Calculated properties

Within r2SCAN ΔSCF on r2SCAN+rVV10 geometries, a surface Ti atom (bonded to 8 Si, and to Cl and Mo of the adsorbate; level with the adsorbate-free surface's top heavy atom) beside intact adsorbed MoOCl4 on pristine C54 TiSi<sub>2</sub>(001) (0.64 nm⁻² coverage) (remark: its lab check passed, but had no case like this; the thin slab distorts; the surface is metastable, as it has a lower form; partly dissociated, with a bond stretched by over 18%; its calibration, in a metal, may not carry over; at best metastable, as a reacted form is lower) is found to have a core-level Ti 2p3/2 binding energy (from the Fermi level, calibrated to one measured line) of 454.04 eV.